First-principles data

| formula | system | method | remark | average low-frequency dielectric constant at constant strain | long-axis (a) static dielectric constant, strain-clamped | static relative permittivity εr along the b axis at constant strain | κ along the polar axis c (static, fixed strain) |
|---|---|---|---|---|---|---|---|
| vacancy-compensated Eu-doped Pca2₁ HfO₂, Eu on 18.8% of cation sites and vacancies on 4.69% of O sites | fully relaxed, single Hf₂₆Eu₆O₆₁ SQS | r2SCAN | the polar phase is strongly distorted; a more distorted form of the stress-free polar phase is lower | 30.1 | 24.6 | 27.8 | 37.9 |